According to DD-PBE0 on HSE06 geometries, the boron-iron pair (B$_{\mathrm{Si}}$–Fe$_{\mathrm{i}}$) in diamond cubic silicon (No. 227) (charge 0, spin 3/2, about C3v symmetry, nucleus: Si with 1 B at 2.13 Å, 3 Si at 2.37 to 2.47 Å and 1 Fe at 2.56 Å, 2.56 Å from the atom with the most spin, mean of 3 alike) (remark: the isotropic part lacks core polarization) has a ²⁹Si a$_{iso}$ of -3.31 MHz and a silicon-29 dipolar hyperfine coupling constant (A∥ − A$_{iso}$)/2 of -1.42 MHz.